Calculations on KLiCrO4 (I-4, No. 82) with r2SCAN (remark: doubtful) yield a directional harmonic mean hole mass ⟨1/mh*⟩⁻¹ of 5.655 m0. Calculations on Hf4IrRh3As4 (P-43m, No. 215) with rSCAN yield a directional harmonic mean hole mass ⟨1/mh*⟩⁻¹ of 0.225 m0. Calculations on In2CN2O2 (P-3m1, No. 164) with r2SCAN (remark: doubtful) yield a directional harmonic mean hole mass ⟨1/mh*⟩⁻¹ of 1.354 m0. Calculations on Br (Cmce, No. 64) with rev-vdW-DF2 (remark: doubtful) yield a directional harmonic mean hole mass ⟨1/mh*⟩⁻¹ of 2.069 m0. Calculations on C6H18BGaO (P21/c, No. 14) (at 0.5 GPa) with r2SCAN+D3(BJ)-ATM yield a directional harmonic mean hole mass ⟨1/mh*⟩⁻¹ of 3.870 m0. With GLLB-SC, we obtain for B6As5Sb (Pm, No. 6) a directional harmonic mean hole mass ⟨1/mh*⟩⁻¹ of 0.243 m0. With r2SCAN, we obtain for La3AgO6 (P2/m) a directional harmonic mean hole mass ⟨1/mh*⟩⁻¹ of 2.389 m0, a G_Hill of 33.09 GPa, a polycrystalline Young's modulus (Hill) of 91.00 GPa, a Poisson's ratio (Voigt–Reuss–Hill average) of 0.375 and a longitudinal sound velocity vl (polycrystalline) of 4.983 km s⁻¹. Calculations on BaSr2MgP2O (I4mm, No. 107) with PBEsol (remark: doubtful) yield a directional harmonic mean hole mass ⟨1/mh*⟩⁻¹ of 0.443 m0. With r2SCAN, we obtain for Be2BO3H (R-3c, No. 167) (-3% biaxial strain in the (0001) plane) a directional harmonic mean hole mass ⟨1/mh*⟩⁻¹ of 1.460 m0, an energy difference ΔE with respect to the unstrained lattice of 24.56 meV per atom and an average in-plane stress (tensile positive) of -13.84 GPa. Calculations on C12H10Cl2HgN2O4 (P-1, No. 2) with rVV10 (remark: doubtful) yield a directional harmonic mean hole mass ⟨1/mh*⟩⁻¹ of 2.325 m0. With WC, we obtain for Y2LuScS6 (C2/m, No. 12) a directional harmonic mean hole mass ⟨1/mh*⟩⁻¹ of 0.626 m0. With HSE06+D3, we obtain for C6H8B2O4 (P-1, No. 2) (-1.2% biaxial strain in the (010) plane) (remark: doubtful) a directional harmonic mean hole mass ⟨1/mh*⟩⁻¹ of 1.600 m0. Calculations on Al6N5As (R3, No. 146) (-1% biaxial strain in the (0001) plane) with PBEsol (remark: doubtful) yield a directional harmonic mean hole mass ⟨1/mh*⟩⁻¹ of 0.810 m0. With r2SCAN, we obtain for AgHf2N3 (P-3m1, No. 164) (on the lattice of NaHf2N3) a directional harmonic mean hole mass ⟨1/mh*⟩⁻¹ of 1.022 m0, a single-crystal elastic constant C11 of 411.4 GPa, a single-crystal elastic constant C12 of 164.4 GPa, a single-crystal elastic constant C13 of 106.5 GPa and a single-crystal elastic constant C33 of 234.4 GPa. With r2SCAN, we obtain for KBa2O6Br (R-3) (on the lattice of KBa2O6I) (remark: doubtful: two programs disagree under PBEsol) a directional harmonic mean hole mass ⟨1/mh*⟩⁻¹ of 4.611 m0. Calculations on In3Ga3P5As (P3m1, No. 156) with WC yield a directional harmonic mean hole mass ⟨1/mh*⟩⁻¹ of 0.127 m0. With r2SCAN, we obtain for KMgBiF6 (P312) (at 3 GPa) a directional harmonic mean hole mass ⟨1/mh*⟩⁻¹ of 4.046 m0. Calculations on oxammite (C2H10N2O5) with r2SCAN+D3(BJ) (remark: doubtful) yield a directional harmonic mean hole mass ⟨1/mh*⟩⁻¹ of 4.622 m0. Calculations on LaLuO3 (Pnma, No. 62) (-3.6% biaxial strain in the (100) plane) with r2SCAN yield a directional harmonic mean hole mass ⟨1/mh*⟩⁻¹ of 1.151 m0, an energy difference ΔE with respect to the unstrained lattice of 32.50 meV per atom and an average in-plane stress (tensile positive) of -11.68 GPa. Calculations on C4Cl6 (C2/m, No. 12) (at 6 GPa) with LDA yield a directional harmonic mean hole mass ⟨1/mh*⟩⁻¹ of 1.110 m0. With SOGGA, we obtain for C22H24S2 (P-1, No. 2) (at 3 GPa) (remark: doubtful) a directional harmonic mean hole mass ⟨1/mh*⟩⁻¹ of 1.972 m0. Calculations on CdAl2Se4 (I-4, No. 82) (on the lattice of CdAl2S4) with PBEsol yield a directional harmonic mean hole mass ⟨1/mh*⟩⁻¹ of 0.321 m0. With r2SCAN, we obtain for ordered Zn0.5Cd0.5Te (R3m, No. 160) a directional harmonic mean hole mass ⟨1/mh*⟩⁻¹ of 0.226 m0. As measured, GaAs (phase not stated) has a hole mass of 0.082 m_e (4 K). With TASK, we obtain for wurtzite GaAs (P63mc) a directional harmonic mean hole mass ⟨1/mh*⟩⁻¹ of 0.184 m0. With r2SCAN+rVV10, we obtain for C26H34N4 (P-1, No. 2) (at 1 GPa) a directional harmonic mean hole mass ⟨1/mh*⟩⁻¹ of 1.656 m0. Calculations on GeAt2 (P63mc) with rev-vdW-DF2 yield a directional harmonic mean hole mass ⟨1/mh*⟩⁻¹ of 1.151 m0. Calculations on CsBiSSe (R3m, No. 160) (+1.6% biaxial strain in the (0001) plane) with TASK yield a directional harmonic mean hole mass ⟨1/mh*⟩⁻¹ of 1.142 m0. With PBEsol, we obtain for Li2SiSeO6 (R3, No. 146) (on the lattice of Li2SiTeO6) a directional harmonic mean hole mass ⟨1/mh*⟩⁻¹ of 2.922 m0, a G_Hill of 44.37 GPa, a polycrystalline Young's modulus (Hill) of 109.1 GPa, a single-crystal elastic constant C11 of 268.0 GPa and a single-crystal elastic constant C12 of 69.97 GPa. With PBEsol, we obtain for TlSeS (P21/c, No. 14) a directional harmonic mean hole mass ⟨1/mh*⟩⁻¹ of 0.437 m0. Calculations on Cd3PbS3Se (Amm2, No. 38) with PBEsol yield a directional harmonic mean hole mass ⟨1/mh*⟩⁻¹ of 0.876 m0 and an optical transition energy (median) of 4.724 eV. With PBEsol, we obtain for Lu2Se3 (R-3) a directional harmonic mean hole mass ⟨1/mh*⟩⁻¹ of 0.343 m0. Calculations on C5N4 (R3c) (+6.75% shear strain between [1-100] and [11-20]) with r2SCAN+D3(BJ) (remark: doubtful) yield a directional harmonic mean hole mass ⟨1/mh*⟩⁻¹ of 2.665 m0.